[r2SCAN] a-In–Ga–Zn–O with cation ratio In:Ga:Zn = 5:1:6, Zn atom (with a share of the trapped electrons; neighbours O at 1.96, 1.98 and 2.01 Å; nearest metal Zn at 2.39 Å; 6.14 Å from the defect) at interstitial H (charge -1; as a hydroxyl; nearest metals Zn at 2.3 Å, Zn at 2.4 Å, Zn at 2.8 Å, Zn at 2.8 Å and In at 2.8 Å) (remark: such values missed their lab check; a learned potential made the glass; it may ionize in a larger cell; metals trap two of the electrons, and in HSE06 such forms are almost never as stable as charge +1; includes a lasting rearrangement of the glass): nuclear quadrupole coupling constant C_Q of ⁶⁷Zn = 11.1 MHz, EFG asymmetry parameter η = 0.49
[HSE06 on r²SCAN geometries] amorphous form of InGaZnO4, Zn atom (bonded to 5 O; 3.77 Å from the defect) at interstitial H (charge +1; as a hydroxyl; nearest metals In at 2.6 Å, In at 2.7 Å, Ga at 3.0 Å, Ga at 3.0 Å and Zn at 3.4 Å) (remark: such values missed their lab check; a learned potential made the glass; the sign means little, as η is near 1): nuclear quadrupole coupling constant C_Q of ⁶⁷Zn = 28.6 MHz
[LAK on r²SCAN geometries] a-In–Ga–Zn–O with cation ratio In:Ga:Zn = 2:1:2, Zn atom (bonded to 4 O; 3.62 Å from the defect) at an O vacancy holding one H (charge -1; as H on metal; the missing O was bonded to 2 In and 2 Zn; nearest metals Zn at 2.0 Å, In at 2.1 Å, In at 2.3 Å, Zn at 2.4 Å and Ga at 2.7 Å) (remark: such values missed their lab check; a learned potential made the glass; it may ionize in a larger cell; metals trap two of the electrons, and in HSE06 such forms are almost never as stable as charge +1; the sign means little, as η is near 1): nuclear quadrupole coupling constant C_Q of ⁶⁷Zn = 29.3 MHz
[LAK on r²SCAN geometries] amorphous In-Ga-Zn oxide (In:Ga:Zn = 2:1:1), Zn atom (bonded to 4 O at 1.90 to 2.08 Å), defect-free, quenched sample 7 (remark: such values missed their lab check; a learned potential made the glass): nuclear quadrupole coupling constant C_Q of ⁶⁷Zn = -21.4 MHz
[r2SCAN] amorphous In-Ga-Zn oxide (In:Ga:Zn = 1:1:4), Zn atom (bonded to 4 O at 1.94 to 2.02 Å), defect-free, quenched sample 1 (remark: such values missed their lab check; a learned potential made the glass): nuclear quadrupole coupling constant C_Q of ⁶⁷Zn = 23.1 MHz, EFG asymmetry parameter η = 0.79
[LAK on r²SCAN geometries] a-In–Ga–Zn–O with cation ratio In:Ga:Zn = 1:1:2, Zn atom (bonded to 5 O at 2.01 to 2.40 Å), defect-free, quenched sample 2 (remark: such values missed their lab check; a learned potential made the glass): nuclear quadrupole coupling constant C_Q of ⁶⁷Zn = 7.0 MHz
[LAK on r²SCAN geometries] amorphous indium-zinc oxide (1:1 In:Zn), Zn atom (bonded to 4 O; 3.67 Å from the defect) at an O vacancy (charge +2; the missing O was bonded to 4 In; nearest metals In at 2.3 Å, In at 2.3 Å, In at 2.3 Å, In at 2.5 Å and In at 3.3 Å) (remark: such values missed their lab check; a learned potential made the glass; the structure isn't a minimum in HSE06; includes a lasting rearrangement of the glass; the sign means little, as η is near 1): nuclear quadrupole coupling constant C_Q of ⁶⁷Zn = 12.2 MHz
[HSE06 on r²SCAN geometries] amorphous gallium-zinc oxide (1:1 Ga:Zn), Zn atom (bonded to 4 O; 2.44 Å from the defect) at interstitial H (charge +1; as a hydroxyl; nearest metals Zn at 2.3 Å, Zn at 2.4 Å, Zn at 2.5 Å, Zn at 2.8 Å and Zn at 3.2 Å) (remark: such values missed their lab check; a learned potential made the glass): nuclear quadrupole coupling constant C_Q of ⁶⁷Zn = 27.7 MHz